Simulation summary

Compound  System  Method  Remark  Reaction energy (electronic) [eV]  Free energy of reaction, ΔG_r, at 200 °C and a partial pressure of 1 bar for each gas [eV]  Free energy of reaction, ΔG_r, at 300 °C and a partial pressure of 1 bar for each gas [eV]  Free energy of reaction, ΔG_r, at 400 °C and a partial pressure of 1 bar for each gas [eV]
reaction 2 RuCl4(g) + 14 SiH3Cl(g) → Ru2Si3(s) + 11 SiCl2(g) + 21 H2(g)  -  r²SCAN+rVV10//rev-vdW-DF2  this method missed its lab check, putting depositions too far uphill  4.61  -5.76  -7.68  -9.61
reaction Ir(EtCp)(chd)(g) + 3/16 chd(g) → Ir(s) + cyclo[C(CHCH3)CHCHCHCH](g) + C6H6(g) + 9/8 CH4(g)  chd: 1,3-cyclohexadiene  optB88-vdW//rev-vdW-DF2  this method missed its lab check, putting depositions too far uphill  -0.92  -2.59  -2.90  -3.22
reaction Ni(PF3)4(g) + Al(C2H5)3(g) → NiAl(s) + 4 PF3(g) + 3 C2H4(g) + 3/2 H2(g)  -  optB88-vdW//rev-vdW-DF2  this method missed its lab check, putting depositions too far uphill  3.33  -1.71  -2.62  -3.52
reaction 1/2 [Cu(Me-amd)]2(g) + [AlI3]2(g) + 5/2 H2(g) → CuAl2(s) + CH3CHNCH3(g) + HCN(g) + 6 HI(g)  Me-amd: N,N'-dimethylacetamidinate  rev-vdW-DF2  this method missed its lab check, putting depositions too far uphill  7.37  3.95  3.33  2.73
reaction Ti(N(CH3)2)2Cl2(g) + 3 Al(CH3)3(g) → Al3Ti(s) + 2 CH3NCH2(g) + 9/2 C2H6(g) + 2 HCl(g)  -  RPBE//rev-vdW-DF2  this method missed its lab check, putting depositions too far uphill  1.43  -0.35  -0.71  -1.07
reaction MoOCl4(g) + 5/3 Si3H8(g) → MoSi2(s) + 2 SiCl2(g) + SiO(g) + 20/3 H2(g)  -  RPBE//rev-vdW-DF2  this method missed its lab check, putting depositions too far uphill  0.14  -4.09  -4.88  -5.67
reaction MoCp(CO)2(NO)(g) + 3 H2O(g) → Mo(s) + HCN(g) + 6 CO(g) + 5 H2(g)  -  rev-vdW-DF2  this method missed its lab check, putting depositions too far uphill  7.95  1.32  0.21  -0.91
the reaction 5/8 Mo3Si(s) + Si2Cl6(g) → 3/8 Mo5Si3(s) + 3/2 SiCl4(g)  -  rev-vdW-DF2  not checked against measurements  -0.46  -0.73  -0.78  -0.82
reaction Ru(tmm)(CO)3(g) + SiCl4(g) → Ru(s) + SiCl2(g) + 2 C2H2(g) + 3 CO(g) + 2 HCl(g)  tmm: trimethylenemethane  RPBE//rev-vdW-DF2  this method missed its lab check, putting depositions too far uphill  9.09  4.06  3.14  2.21
reaction WCl6(g) + 5 SiH3CH3(g) → WSi2(s) + 3 SiCl2(g) + 15/2 H2(g) + 5 CH3(g)  -  r²SCAN+rVV10//rev-vdW-DF2  this method missed its lab check, putting depositions too far uphill  10.49  3.47  2.20  0.93
the reaction Rh(hfac)(CO)2(g) + 2 CH3CH2OH(g) → Rh(s) + 2 CH2CO(g) + 3/2 C2H2(g) + 4 CO(g) + 6 HF(g)  hfac: hexafluoroacetylacetonate  r²SCAN+rVV10//rev-vdW-DF2  this method missed its lab check, putting depositions too far uphill  9.13  0.50  -1.10  -2.71
the reaction 2 Ni(acac)2(g) + SiCl4(g) + 4 H2(g) → Ni2Si(s) + 4 CH3C(O)CHCCH2(g) + 4 HCl(g) + 4 H2O(g)  acac: acetylacetonate  RPBE//rev-vdW-DF2  this method missed its lab check, putting depositions too far uphill  6.52  1.54  0.53  -0.47
reaction Co(acac)2(g) + H2(g) → Co(s) + 2 CH3CCH(g) + C2H4(g) + 2 CO(g) + 2 H2O(g)  acac: acetylacetonate  RPBE//rev-vdW-DF2  this method missed its lab check, putting depositions too far uphill  4.74  0.36  -0.49  -1.32
reaction 4 AlH3(N(CH3)3)(g) + NiCp(NO)(g) → NiAl3(s) + AlCp(g) + 4 N(CH3)3(g) + 7/2 H2(g) + NH3(g) + H2O(g)  -  r²SCAN+rVV10//rev-vdW-DF2  this method missed its lab check, putting depositions too far uphill  -4.14  -7.22  -7.90  -8.58
reaction Ru(C6H6)(chd)(g) + SiH3CH3(g) → RuSi(s) + 13/6 C6H6(g) + 7/2 H2(g)  chd: 1,3-cyclohexadiene  rev-vdW-DF2  this method missed its lab check, putting depositions too far uphill  -1.61  -4.13  -4.56  -4.99
reaction 1/2 [NiCl2]2(g) + 3 SiH3CH3(g) → NiSi2(s) + SiCl2(g) + 3 H2(g) + 3 CH4(g)  -  RPBE//rev-vdW-DF2  this method missed its lab check, putting depositions too far uphill  -2.64  -4.24  -4.57  -4.91